Relaxed structures from a DFT study of these cases:
- interstitial N in Ti5Si3 (P63/mcm)
- interstitial N next to a vacancy of Ti in Ti5Si3 (P63/mcm)
- N on Si's site in Ti5Si3 (P63/mcm)
- N at a vacancy of Si near Si on Ti's site in Ti5Si3 (P63/mcm)

They can include metastable forms and reference structures, such as a clean host or a free molecule. Learned potentials proposed many of the starting structures, and made any amorphous part.

A periodic cell (NSi72Ti120), relaxed in r2SCAN:
193
Lattice="14.8872 0 0 -7.4436 12.8927 0 0 0 15.3462" pbc="T T T"
N 0 0 0
Ti 3.704 2.138 0
Ti 11.183 2.138 0
Ti 0 4.277 0
Ti 7.444 4.298 0
Ti 0 8.595 0
Ti 7.444 8.616 0
Ti -3.74 10.754 0
Ti 3.74 10.754 0
Ti 13.117 0 1.225
Ti 0.885 1.533 1.225
Ti -6.558 11.359 1.225
Si 2.965 0 1.314
Ti 5.598 0 1.276
Si 10.383 0 1.28
Ti 8.379 1.609 1.281
Si 5.985 2.527 1.268
Si -1.482 2.568 1.314
Si 2.252 3.901 1.28
Si 9.706 3.92 1.268
Ti -2.799 4.848 1.276
Ti 4.648 4.831 1.281
Si -0.804 6.447 1.268
Ti 1.86 6.441 1.281
Si 6.639 6.446 1.268
Ti 9.304 6.452 1.281
Ti 4.644 8.044 1.276
Ti -2.796 8.061 1.281
Si -5.192 8.992 1.28
Si 2.263 8.973 1.268
Si 5.961 10.325 1.314
Si -1.459 10.366 1.268
Ti 0.936 11.283 1.281
Ti 3.731 2.161 2.562
Ti 11.15 2.151 2.562
Ti 0.005 4.312 2.562
Ti 7.444 4.298 2.557
Ti 0 8.595 2.557
Ti 7.449 8.581 2.562
Ti -3.712 10.732 2.562
Ti 3.707 10.742 2.562
Ti 1.858 0 3.838
Si 4.522 0 3.825
Ti 9.306 0 3.837
Si 11.973 0 3.814
Ti -0.929 1.609 3.838
Ti 6.51 1.612 3.834
Si 1.457 2.524 3.814
Si 8.899 2.525 3.843
Si -2.261 3.916 3.825
Si 5.181 3.924 3.843
Ti 2.791 4.834 3.837
Ti 10.236 4.832 3.834
Ti -1.859 6.444 3.834
Si 0.808 6.449 3.843
Ti 5.585 6.449 3.834
Si 8.251 6.444 3.843
Ti -4.653 8.059 3.837
Ti 2.793 8.061 3.834
Si -2.263 8.969 3.843
Si 5.183 8.977 3.825
Si -5.986 10.369 3.814
Si 1.455 10.368 3.843
Ti -0.934 11.281 3.834
Ti 6.514 11.283 3.838
Ti 3.718 2.148 5.114
Ti 11.168 2.146 5.114
Ti 0.001 4.294 5.114
Ti 7.444 4.298 5.116
Ti 0 8.595 5.116
Ti 7.445 8.599 5.114
Ti -3.726 10.745 5.114
Ti 3.724 10.747 5.114
Si 2.914 0 6.394
Ti 5.58 0 6.392
Si 10.36 0 6.395
Ti 13.023 0 6.392
Ti 0.932 1.614 6.392
Ti 8.373 1.612 6.396
Si -1.457 2.524 6.394
Si 5.983 2.526 6.393
Si 2.264 3.921 6.395
Si 9.708 3.919 6.393
Ti -2.79 4.832 6.392
Ti 4.653 4.835 6.396
Si -0.804 6.445 6.393
Ti 1.861 6.447 6.396
Si 6.64 6.448 6.393
Ti 9.305 6.445 6.396
Ti -2.79 8.057 6.396
Ti 4.654 8.06 6.392
Si -5.18 8.972 6.395
Si 2.264 8.974 6.393
Si -1.46 10.367 6.393
Si 5.987 10.369 6.394
Ti -6.512 11.278 6.392
Ti 0.93 11.281 6.396
Ti 3.72 2.148 7.673
Ti 11.167 2.148 7.673
Ti 0 4.296 7.673
Ti 7.444 4.298 7.673
Ti 0 8.595 7.673
Ti 7.444 8.597 7.673
Ti -3.723 10.745 7.673
Ti 3.723 10.745 7.673
Ti 6.514 1.612 8.95
Ti 10.234 4.835 8.95
Ti -1.861 6.447 8.95
Ti 5.583 6.445 8.95
Ti 2.79 8.057 8.95
Ti -0.93 11.281 8.95
Ti 1.864 0 8.954
Si 4.528 0 8.951
Ti 9.307 0 8.954
Si 11.973 0 8.953
Ti -0.932 1.614 8.954
Si 1.457 2.524 8.953
Si 8.904 2.526 8.954
Si -2.264 3.921 8.951
Si 5.179 3.919 8.954
Ti 2.79 4.832 8.954
Si 0.804 6.445 8.954
Si 8.248 6.448 8.954
Ti -4.654 8.06 8.954
Si -2.264 8.974 8.954
Si 5.18 8.972 8.951
Si -5.987 10.369 8.953
Si 1.46 10.367 8.954
Ti 6.512 11.278 8.954
Ti 3.719 2.146 10.232
Ti 11.169 2.148 10.232
Ti -0.001 4.294 10.232
Ti 7.444 4.298 10.23
Ti 0 8.595 10.23
Ti 7.442 8.599 10.232
Ti -3.725 10.747 10.232
Ti 3.726 10.745 10.232
Si 2.914 0 11.532
Ti 5.581 0 11.509
Si 10.366 0 11.521
Ti 13.029 0 11.508
Ti 0.929 1.609 11.508
Ti 8.377 1.612 11.512
Si -1.457 2.524 11.532
Si 5.989 2.525 11.503
Si 2.261 3.916 11.521
Si 9.706 3.924 11.503
Ti -2.791 4.834 11.509
Ti 4.651 4.832 11.512
Si -0.808 6.449 11.503
Ti 1.859 6.444 11.512
Si 6.636 6.444 11.503
Ti 9.303 6.449 11.512
Ti -2.793 8.061 11.512
Ti 4.653 8.059 11.509
Si -5.183 8.977 11.521
Si 2.263 8.969 11.503
Si -1.455 10.368 11.503
Si 5.986 10.369 11.532
Ti -6.514 11.283 11.508
Ti 0.934 11.281 11.512
Ti 3.737 2.151 12.784
Ti 11.156 2.161 12.784
Ti -0.005 4.312 12.784
Ti 7.444 4.298 12.789
Ti 0 8.595 12.789
Ti 7.438 8.581 12.784
Ti -3.707 10.742 12.784
Ti 3.712 10.732 12.784
Si 11.922 0 14.032
Si 1.482 2.568 14.032
Si -5.961 10.325 14.032
Ti 1.771 0 14.121
Si 4.504 0 14.066
Ti 9.289 0 14.07
Ti -0.885 1.533 14.121
Ti 6.508 1.609 14.065
Si 8.902 2.527 14.079
Si -2.252 3.901 14.066
Si 5.181 3.92 14.079
Ti 2.799 4.848 14.07
Ti 10.24 4.831 14.065
Ti -1.86 6.441 14.065
Si 0.804 6.447 14.079
Si 8.248 6.446 14.079
Ti 5.583 6.452 14.065
Ti -4.644 8.044 14.07
Ti 2.796 8.061 14.065
Si -2.263 8.973 14.079
Si 5.192 8.992 14.066
Si 1.459 10.366 14.079
Ti -0.936 11.283 14.065
Ti 6.558 11.359 14.121

A periodic cell (NSi72Ti119), relaxed in r2SCAN:
192
Lattice="14.8872 0 0 -7.4436 12.8927 0 0 0 15.3462" pbc="T T T"
Ti 11.172 2.145 0.001
Ti -0.016 8.611 0.005
Ti 3.702 10.719 0.007
Ti -0.048 4.292 0.173
Si 2.272 3.81 1.194
Ti 5.589 0.003 1.269
Ti 0.916 1.563 1.282
Ti 8.371 1.605 1.276
Si 5.99 2.529 1.29
Si 13.42 2.532 1.343
Si 9.699 3.911 1.274
Ti 4.629 4.832 1.279
Ti 12.059 4.84 1.264
Si 6.632 6.437 1.267
Ti 9.307 6.443 1.281
Si -0.888 6.478 1.257
Ti 4.648 8.043 1.29
Ti -2.818 8.09 1.275
Si 2.25 8.917 1.306
Si 9.692 8.977 1.273
Si -1.466 10.38 1.283
Si 5.979 10.36 1.28
Ti 0.933 11.265 1.276
Ti 8.369 11.281 1.278
Si -4.522 12.887 1.281
Si 2.913 12.885 1.279
Ti 5.574 12.891 1.279
Ti 1.713 6.324 1.509
Ti 3.713 2.158 2.546
Ti 11.163 2.147 2.557
Ti 7.451 4.302 2.554
Ti -0.034 8.605 2.563
Ti 7.441 8.583 2.557
Ti -3.732 10.747 2.555
Ti 3.718 10.734 2.56
N 0.961 5.093 3.138
Si 4.53 0.005 3.829
Ti 9.306 0.005 3.837
Si 11.968 0.001 3.834
Ti 6.52 1.609 3.846
Ti 13.969 1.581 3.833
Si 1.479 2.412 3.783
Si 8.903 2.526 3.831
Si -2.25 3.914 3.793
Si 5.198 3.911 3.823
Ti 10.241 4.824 3.834
Ti 5.602 6.448 3.836
Si 8.26 6.442 3.841
Ti -1.953 6.489 3.825
Ti -4.654 8.061 3.831
Si -2.281 8.999 3.831
Si 5.201 8.982 3.843
Si 1.45 10.381 3.844
Si 8.897 10.353 3.837
Ti -0.932 11.296 3.845
Ti 6.519 11.292 3.832
Ti -5.564 12.847 3.846
Ti 2.837 4.872 3.861
Ti 2.83 8.121 3.872
Si 0.831 6.651 3.966
Ti 0.104 4.334 4.784
Ti 3.719 2.16 5.111
Ti 11.166 2.156 5.112
Ti 7.445 4.296 5.115
Ti 7.449 8.592 5.122
Ti -0.037 8.663 5.146
Ti 3.723 10.747 5.117
Ti -3.724 10.75 5.119
Si -1.433 2.563 6.33
Si 2.252 3.94 6.348
Si -0.778 6.428 6.304
Si 2.916 0.002 6.4
Ti 5.579 0.008 6.399
Si 10.367 0.008 6.394
Ti 13.038 0.022 6.39
Ti 0.944 1.625 6.366
Ti 8.376 1.615 6.394
Si 5.987 2.528 6.396
Si 9.712 3.924 6.396
Ti -2.787 4.842 6.376
Ti 4.66 4.832 6.398
Si 6.641 6.448 6.397
Ti 9.31 6.448 6.393
Ti 1.886 6.472 6.442
Ti -2.78 8.048 6.384
Ti 4.655 8.067 6.399
Si -5.174 8.972 6.396
Si 2.261 8.998 6.419
Si -1.471 10.384 6.424
Si 5.989 10.377 6.391
Ti -6.509 11.28 6.395
Ti 0.924 11.298 6.401
Ti 0.004 4.318 7.612
Ti 3.713 2.159 7.665
Ti 11.186 2.157 7.663
Ti 7.448 4.298 7.673
Ti -0.007 8.577 7.678
Ti 7.444 8.598 7.677
Ti -3.729 10.751 7.68
Ti 3.728 10.759 7.68
Ti -0.931 1.626 8.935
Ti 6.516 1.615 8.948
Si 1.448 2.537 8.931
Si 8.913 2.528 8.948
Si -2.248 3.933 8.934
Si 5.181 3.921 8.948
Ti 2.791 4.831 8.943
Ti -1.849 6.447 8.928
Si -2.263 8.973 8.947
Si 1.457 10.368 8.945
Ti 1.853 0.006 8.952
Si 4.522 0.008 8.953
Ti 9.312 0.003 8.952
Si 11.978 0.007 8.955
Ti 10.245 4.84 8.951
Si 0.808 6.436 8.969
Ti 5.583 6.449 8.951
Si 8.25 6.446 8.952
Ti -4.653 8.06 8.954
Ti 2.79 8.059 8.964
Si 5.178 8.976 8.957
Si -5.987 10.369 8.957
Ti -0.934 11.285 8.963
Ti 6.514 11.283 8.954
Ti 3.71 2.157 10.227
Ti 11.18 2.158 10.227
Ti 0.001 4.291 10.229
Ti 7.447 4.296 10.228
Ti 0.003 8.593 10.234
Ti 7.443 8.594 10.231
Ti -3.721 10.744 10.231
Ti 3.718 10.744 10.236
Si 2.914 0.002 11.505
Si 10.366 0.004 11.508
Ti 13.032 0.004 11.514
Ti 0.935 1.622 11.518
Ti 8.376 1.613 11.506
Si -1.446 2.534 11.522
Si 5.982 2.525 11.505
Si 2.256 3.93 11.514
Si 9.711 3.919 11.507
Ti -2.787 4.828 11.506
Ti 4.65 4.835 11.499
Si -0.805 6.433 11.5
Ti 1.853 6.445 11.532
Si 6.638 6.443 11.507
Ti 9.304 6.445 11.51
Ti -2.793 8.053 11.501
Ti 4.652 8.055 11.511
Si 2.262 8.969 11.533
Si 9.704 8.971 11.508
Si -1.457 10.358 11.517
Si 5.983 10.367 11.509
Ti 0.933 11.28 11.508
Ti 8.372 11.281 11.511
Ti -1.862 12.889 11.503
Ti 11.173 2.149 12.791
Ti 3.71 2.151 12.78
Ti 0.008 4.306 12.826
Ti 7.446 4.293 12.785
Ti -0.003 8.566 12.798
Ti 7.439 8.593 12.788
Ti -3.728 10.742 12.782
Ti 3.724 10.742 12.795
Si 1.455 10.354 14.048
Si -2.913 12.883 14.043
Ti 1.857 0.006 14.061
Ti -0.933 1.618 14.084
Ti 6.517 1.605 14.059
Si 1.457 2.546 14.137
Si 8.905 2.52 14.067
Si -2.257 3.927 14.076
Si 5.181 3.918 14.054
Ti 2.794 4.836 14.066
Ti 10.235 4.831 14.064
Ti 5.587 6.441 14.063
Si 8.247 6.442 14.067
Ti -1.879 6.45 14.055
Ti 2.783 8.03 14.093
Ti 10.228 8.06 14.066
Si -2.273 8.975 14.054
Si 5.171 8.961 14.072
Si 8.897 10.368 14.066
Ti -0.929 11.278 14.066
Ti 6.508 11.275 14.071
Ti 1.86 12.884 14.066
Si 4.526 12.886 14.073
Si 0.785 6.425 14.163
Ti 3.765 2.114 15.322
Ti 7.441 4.289 15.341
Ti 7.438 8.592 15.342
Ti -3.725 10.749 15.339

A periodic cell (NSi72Ti119), relaxed in r2SCAN:
192
Lattice="14.8872 0 0 -7.4436 12.8927 0 0 0 15.3462" pbc="T T T"
Ti 7.469 4.291 0.003
Ti -0.012 8.57 0.005
Ti 3.724 10.747 0
Ti 0.048 4.318 0.129
Si 13.466 2.369 1.054
Ti 0.975 1.535 1.222
Si 10.362 -0.001 1.313
Ti 8.381 1.618 1.258
Si 5.991 2.525 1.269
Si 2.246 3.894 1.343
Si 9.731 3.924 1.316
Ti 4.646 4.826 1.285
Ti 1.89 6.443 1.266
Si 6.639 6.443 1.277
Ti 9.317 6.447 1.277
Ti 4.644 8.046 1.278
Ti -2.789 8.053 1.279
Si -5.176 8.968 1.269
Si 2.258 8.97 1.271
Si 5.991 10.342 1.279
Si -1.456 10.362 1.29
Ti -6.502 11.268 1.28
Ti 0.932 11.283 1.286
Ti 5.586 12.83 1.26
Si -4.5 12.876 1.282
Ti -1.845 12.889 1.271
Ti -2.716 4.713 1.447
Si -0.79 6.439 1.357
Ti 3.727 2.147 2.55
Ti 11.246 2.195 2.558
N -1.741 3.292 2.558
Ti 7.437 4.305 2.56
Ti 0.001 8.601 2.566
Ti 7.445 8.596 2.558
Ti -3.727 10.741 2.558
Ti 3.725 10.735 2.556
Ti -0.998 1.737 3.668
Ti 1.857 0.004 3.836
Si 4.524 0.004 3.826
Si 11.986 0.019 3.799
Ti 6.516 1.612 3.829
Si 1.459 2.543 3.758
Si 8.902 2.528 3.803
Si 5.176 3.916 3.844
Ti 2.803 4.862 3.849
Si 0.774 6.444 3.773
Ti 5.568 6.445 3.837
Si 8.23 6.463 3.836
Ti -4.658 8.074 3.835
Ti 2.781 8.057 3.831
Si -2.265 9.004 3.833
Si 5.177 8.974 3.838
Si -5.987 10.373 3.847
Si 1.46 10.372 3.846
Ti -0.925 11.297 3.844
Ti 6.52 11.292 3.838
Ti 9.314 0.003 3.857
Ti 10.182 4.869 3.856
Ti -1.905 6.523 3.894
Si 12.506 4.031 4.061
Ti 0.042 4.329 4.986
Ti 11.113 2.123 5.134
Ti 3.694 2.151 5.111
Ti 7.447 4.298 5.116
Ti -0.003 8.594 5.12
Ti 7.436 8.601 5.12
Ti -3.72 10.757 5.118
Ti 3.728 10.769 5.113
Si -1.462 2.561 6.284
Si 2.907 0.006 6.396
Ti 5.576 0.004 6.395
Si 10.362 -0.001 6.433
Ti 13.039 0.019 6.375
Ti 0.92 1.616 6.368
Ti 8.369 1.61 6.387
Si 5.977 2.528 6.378
Si 2.245 3.929 6.394
Si 9.696 3.929 6.43
Ti 4.64 4.837 6.398
Si -0.801 6.45 6.412
Si 6.632 6.448 6.393
Ti 1.855 6.453 6.376
Ti 9.297 6.455 6.395
Ti -2.789 8.068 6.395
Ti 4.651 8.063 6.395
Si -5.182 8.98 6.39
Si 2.265 8.978 6.383
Si -1.458 10.374 6.396
Si 5.984 10.378 6.394
Ti -6.514 11.283 6.399
Ti 0.932 11.286 6.404
Ti -2.806 4.865 6.498
Ti -0.03 4.285 7.649
Ti 3.718 2.155 7.667
Ti 11.195 2.168 7.677
Ti 7.427 4.298 7.675
Ti 0.005 8.603 7.675
Ti 7.442 8.599 7.675
Ti -3.724 10.749 7.675
Ti 3.719 10.737 7.673
Si 11.97 0.001 8.93
Ti -0.933 1.615 8.918
Ti 6.512 1.616 8.942
Si 1.45 2.532 8.927
Si 8.904 2.53 8.935
Si 0.8 6.439 8.932
Si 8.246 6.446 8.95
Ti -4.653 8.059 8.947
Ti 2.789 8.055 8.945
Ti 1.856 0.003 8.954
Si 4.524 0.006 8.952
Ti 9.304 0 8.964
Si -2.256 3.923 9.003
Si 5.174 3.922 8.962
Ti 2.784 4.832 8.951
Ti 10.237 4.839 8.977
Ti -1.86 6.447 8.97
Ti 5.581 6.447 8.953
Si -2.262 8.974 8.952
Si 5.178 8.972 8.953
Si -5.986 10.368 8.958
Si 1.457 10.365 8.966
Ti -0.932 11.284 8.954
Ti 6.512 11.28 8.954
Ti 11.156 2.143 10.231
Ti 3.708 2.153 10.228
Ti 0.012 4.305 10.231
Ti 7.449 4.297 10.231
Ti -0.003 8.581 10.234
Ti 7.441 8.594 10.231
Ti -3.719 10.746 10.231
Ti 3.724 10.749 10.23
Si 2.919 0 11.51
Si 10.365 0 11.527
Ti 13.031 -0.001 11.485
Ti 0.932 1.612 11.492
Ti 8.374 1.611 11.498
Si -1.452 2.53 11.459
Si 5.984 2.526 11.495
Si 2.255 3.92 11.53
Si 9.707 3.92 11.532
Ti -2.789 4.831 11.544
Ti 4.648 4.834 11.517
Si -0.804 6.436 11.534
Ti 1.855 6.442 11.511
Si 6.637 6.444 11.508
Ti 9.303 6.446 11.507
Ti -2.791 8.052 11.507
Ti 4.652 8.056 11.509
Si -5.179 8.971 11.503
Si 2.262 8.966 11.5
Si -1.455 10.361 11.51
Si 5.984 10.364 11.512
Ti -6.513 11.28 11.515
Ti 0.934 11.278 11.52
Ti -1.859 12.89 11.508
Ti 3.731 2.149 12.787
Ti 11.197 2.165 12.784
Ti -0.026 4.278 12.812
Ti 7.436 4.298 12.788
Ti 0.004 8.589 12.795
Ti 7.446 8.591 12.787
Ti -3.718 10.739 12.787
Ti 3.714 10.729 12.786
Ti -0.912 1.584 13.964
Si 8.902 2.528 14.029
Si 4.529 12.879 14.031
Ti 6.518 1.61 14.057
Si 1.463 2.527 14.05
Si 5.186 3.919 14.079
Ti 2.794 4.826 14.086
Ti 10.257 4.836 14.086
Ti -1.862 6.436 14.093
Si 0.804 6.426 14.067
Ti 5.586 6.443 14.067
Si 8.258 6.44 14.068
Ti 2.787 8.047 14.064
Ti -4.651 8.056 14.063
Si -2.264 8.961 14.066
Si 5.178 8.966 14.069
Si -5.98 10.361 14.071
Si 1.456 10.358 14.084
Ti -0.93 11.274 14.067
Ti 6.516 11.27 14.066
Ti -5.573 12.889 14.067
Si -2.91 12.89 14.066
Ti 1.857 12.889 14.075
Si -2.235 3.9 14.177
Ti 3.72 2.147 15.342
Ti 11.116 2.116 15.328
Ti 7.445 8.586 15.342
Ti -3.71 10.739 15.343

A periodic cell (NSi72Ti119), relaxed in r2SCAN:
192
Lattice="14.8872 0 0 -7.4436 12.8927 0 0 0 15.3462" pbc="T T T"
Ti 11.169 2.149 0.003
Ti -0.001 4.292 0.005
Ti 7.442 4.276 0.002
Ti 0.019 8.58 0.002
Ti 3.719 10.735 0.003
Ti -6.526 11.301 1.099
Si 6.627 6.426 1.227
Si -1.423 10.37 1.216
Si -4.508 12.886 1.163
Ti 0.923 1.586 1.258
Ti 8.379 1.606 1.282
Si -1.457 2.521 1.281
Si 5.988 2.517 1.302
Si 2.266 3.905 1.264
Si 9.708 3.912 1.287
Ti -2.79 4.832 1.28
Ti 4.648 4.826 1.272
Si -0.796 6.436 1.294
Ti 1.866 6.436 1.283
Ti 9.295 6.428 1.285
Ti -2.769 8.058 1.283
Ti 4.656 8.051 1.283
Si -5.164 8.949 1.258
Si 2.27 8.964 1.302
Si 5.984 10.362 1.27
Ti 0.949 11.277 1.274
Ti -1.854 12.889 1.291
Si 2.928 12.889 1.28
Ti 5.592 12.89 1.275
Ti 3.707 2.096 2.543
Ti 7.408 8.524 2.502
Ti -3.62 10.781 2.477
Ti 11.172 2.142 2.564
Ti 0.022 4.27 2.568
Ti 7.442 4.317 2.562
Ti -0.017 8.604 2.562
Ti 3.743 10.737 2.563
Si -5.875 10.268 3.319
Ti 6.521 1.602 3.848
Ti 13.927 1.629 3.839
Si 1.473 2.424 3.844
Si 8.902 2.526 3.833
Si -2.261 3.928 3.839
Si 5.167 3.897 3.837
Ti 2.776 4.805 3.834
Ti 10.229 4.837 3.839
Si 0.812 6.444 3.831
Ti 5.568 6.448 3.808
Ti -1.861 6.464 3.842
Ti 10.264 8.001 3.845
Si 1.469 10.36 3.834
Ti -0.91 11.289 3.798
Si -2.884 12.88 3.848
Ti 1.868 12.889 3.837
Si 4.545 12.877 3.842
Si 8.236 6.464 3.894
Ti 2.819 8.059 3.852
Si -2.286 9.015 3.913
Si 5.235 9.011 3.874
Ti 6.657 11.335 3.899
N 8.46 10.997 4.796
Ti 3.702 2.096 5.139
Ti 11.166 2.141 5.117
Ti 0.019 4.276 5.115
Ti 7.44 4.301 5.115
Ti -0.001 8.592 5.114
Ti 7.613 8.807 5.079
Ti 3.723 10.746 5.126
Ti -4.051 10.797 5.073
Si 6.67 6.499 6.329
Si -1.529 10.368 6.304
Ti 5.566 0.007 6.382
Ti 12.988 0.004 6.426
Ti 8.365 1.617 6.393
Si 5.98 2.535 6.385
Si 13.426 2.522 6.399
Si 2.281 3.935 6.404
Si 9.707 3.915 6.397
Ti -2.791 4.832 6.396
Ti 4.666 4.868 6.393
Si -0.799 6.437 6.396
Ti 9.316 6.432 6.411
Ti 1.859 6.451 6.387
Ti -2.782 8.035 6.422
Ti 4.643 8.059 6.406
Si 2.251 8.979 6.395
Ti 0.893 11.285 6.385
Si 2.892 12.89 6.4
Ti 0.929 1.639 6.455
Si -5.144 8.916 6.503
Si 5.929 10.359 6.478
Si 2.94 0.045 6.59
Ti 8.284 11.408 6.605
Ti 11.163 2.145 7.677
Ti 3.738 2.204 7.701
Ti 0.005 4.289 7.675
Ti 7.438 4.318 7.664
Ti -0.028 8.613 7.662
Ti 7.453 8.615 7.684
Ti -3.742 10.727 7.679
Ti 3.687 10.751 7.688
Si 4.5 0.007 8.914
Si 8.896 2.53 8.945
Si 0.801 6.453 8.937
Ti 5.592 6.461 8.933
Si 5.178 8.983 8.939
Si 1.438 10.371 8.95
Ti -0.951 11.286 8.929
Ti 9.289 0.002 8.957
Si 11.955 0.001 8.974
Ti -0.924 1.599 8.957
Ti 6.504 1.614 8.954
Si 1.465 2.54 8.982
Si -2.26 3.915 8.953
Si 5.19 3.942 8.966
Ti 10.236 4.832 8.954
Ti 2.799 4.854 8.958
Ti -1.86 6.445 8.951
Si 8.253 6.451 8.962
Ti -4.648 8.051 8.982
Ti 2.787 8.067 8.952
Si -2.27 8.971 8.974
Si -5.981 10.358 9.028
Ti 6.497 11.282 9.027
Ti 1.853 0.012 9.058
Ti 3.733 2.152 10.243
Ti 11.161 2.154 10.236
Ti -0.002 4.308 10.235
Ti 7.451 4.3 10.228
Ti 0 8.591 10.225
Ti 7.429 8.589 10.247
Ti 3.712 10.739 10.238
Ti -3.709 10.757 10.248
Si 2.928 0.004 11.528
Ti 5.597 0.001 11.498
Si 10.36 0.001 11.507
Ti 0.936 1.616 11.522
Ti 8.377 1.614 11.51
Si -1.458 2.527 11.51
Si 5.992 2.529 11.512
Si 2.264 3.925 11.504
Si 9.71 3.921 11.515
Ti -2.79 4.834 11.512
Ti 4.654 4.837 11.508
Si -0.805 6.446 11.515
Ti 1.859 6.447 11.506
Si 6.637 6.44 11.505
Ti 9.305 6.446 11.518
Ti -2.79 8.055 11.517
Ti 4.648 8.052 11.504
Si -5.182 8.977 11.513
Si 2.262 8.97 11.513
Si -1.448 10.364 11.498
Si 5.977 10.361 11.529
Ti -6.515 11.287 11.523
Ti 0.933 11.281 11.506
Ti 5.581 12.891 11.519
Ti 11.168 2.144 12.791
Ti 3.726 2.155 12.784
Ti 0.005 4.294 12.791
Ti 7.45 4.295 12.788
Ti 0.006 8.59 12.786
Ti 7.44 8.578 12.787
Ti -3.7 10.739 12.781
Ti 3.716 10.745 12.79
Si -5.974 10.351 14.011
Ti -0.924 11.287 14.041
Ti -5.581 12.889 14.012
Si 4.518 0.004 14.078
Ti -0.925 1.605 14.068
Ti 6.515 1.609 14.066
Si 1.465 2.526 14.077
Si 8.906 2.52 14.068
Si -2.259 3.914 14.069
Si 5.187 3.923 14.052
Ti 2.798 4.836 14.064
Ti 10.236 4.826 14.074
Ti -1.851 6.439 14.078
Si 0.81 6.439 14.066
Ti 5.58 6.444 14.054
Si 8.248 6.435 14.076
Ti -4.636 8.036 14.058
Ti 2.79 8.055 14.073
Si -2.245 8.962 14.064
Si 5.175 8.973 14.065
Si 1.46 10.364 14.062
Ti 6.516 11.276 14.051
Ti 1.863 12.889 14.07
Si 4.527 12.888 14.077
Ti 3.743 2.166 15.334
Ti 7.447 8.598 15.319
Ti -3.712 10.719 15.299
